| formula | case | functional | remark | result |
|---|---|---|---|---|
| amorphous In-Ga oxide (In:Ga = 1:2) | O atom (bonded to 3 Ga; to 1 In and 2 Ga without the defect; 2.60 Å from the defect) at an O vacancy with two H 3.5 and 4.1 Å away (charge 0; as two H on metals; the missing O was bonded to 1 In and 2 Ga; the metals nearest to the vacant site are Ga at 2.0 Å, In at 2.0 Å, Ga at 2.3 Å, In at 3.0 Å and In at 3.5 Å) | DFT (r2SCAN) | such values missed their lab check; a learned potential made the glass | quadrupole coupling C_Q of ¹⁷O 4.40 MHz; field-gradient asymmetry η 0.61 |
| amorphous InGaO_x (In/Ga = 3/1) | O atom (bonded to 2 In and 1 Ga; to 3 In and 1 Ga without the defect; 2.55 Å from the defect) at interstitial H (charge -1; as H on metal; nearest metals In at 1.8 Å, In at 2.0 Å, Ga at 2.9 Å, In at 3.1 Å and In at 3.3 Å) | HSE06 on r²SCAN geometries | such values missed their lab check; a learned potential made the glass; usually not the lowest form at this charge | quadrupole coupling C_Q of ¹⁷O -3.06 MHz |
| amorphous InGaO_x (In/Ga = 1/5) | O atom (bonded to 3 Ga at 1.85 to 1.87 Å), defect-free, melt-quenched sample 5 | r²SCAN with semicore states | such values missed their lab check; a learned potential made the glass | quadrupole coupling C_Q of ¹⁷O 6.00 MHz |
| amorphous GaZnO_x (Ga/Zn = 5/1) | O atom (bonded to 3 Ga; 3.48 Å from the defect) at an O vacancy holding one H (charge +1; as H on metal; the missing O was bonded to 3 Ga; nearest metals Ga at 1.8 Å, Ga at 2.1 Å, Ga at 2.9 Å, Ga at 3.1 Å and Ga at 3.7 Å) | DFT (r2SCAN) | such values missed their lab check; a learned potential made the glass; includes a lasting rearrangement of the glass | quadrupole coupling C_Q of ¹⁷O 5.25 MHz; field-gradient asymmetry η 0.33 |